Simulation summary

| Crystal | System | Functional | Remark | Result |
|---|---|---|---|---|
| amorphous Si₃N₄ with one added Co atom | Fermi level at mid-gap | DFT-r2SCAN | not checked against measurements; a learned potential made the glass; the guest binds to a flaw of the glass in some cells | q of the most stable charge state 0.00 e |
| pristine RuAl(110) | Cl atom (bonded to W, and to Ru of the surface; Cl-W 2.32 Å, Cl-surface Ru 2.41 Å) of intact adsorbed WOCl4, coverage 1.00 per nm² | r²SCAN ΔSCF on r²SCAN+rVV10 geometries | not checked against measurements; at best metastable, as a reacted form is lower | chemical shift of the chlorine 2p3/2 binding energy relative to chlorine bonded to tungsten in WOCl₄ vapour, corrected by adding the work function of the adsorbate-free surface -2.07 eV; initial-state Cl 2p3/2 chemical shift referenced to W-bonded Cl in the free WOCl₄ molecule, after adding the surface's pre-adsorption work function 0.41 eV; final-state effect on the Cl 2p3/2 core-electron binding energy shift from Cl bonded to W in gaseous WOCl₄, with energy scales aligned by adding the adsorbate-free surface's work function -2.48 eV |
| corundum (Al₂O₃) | Cr substituting for Al (Cr_Al), net spin 4 μB at charge -1 and 5 μB at charge -2 | DD-r²SCAN | such values missed their lab check | vertical photoionization energy for electron emission from charge state -2 3.04 eV; vertical optical emission energy, defect to valence band, charge -2 before capture 7.11 eV |
| cerium-doped ZrO₂ in the polar Pca2_1 phase, Ce on 12.5% of cation sites | stress-free, one quasi-random Zr28Ce4O64 cell, uniform polarization reversal with the polar and spacer layers swapping roles | DFT-PBEsol | not checked against measurements | barrier height for polarization switching 22.2 meV per formula unit; ΔE between final and initial polarization states, E_final − E_initial, with dopants kept on their original sites 4.7 meV per formula unit; spontaneous polarization Ps (half the switched charge along c) 47.8 μC/cm² |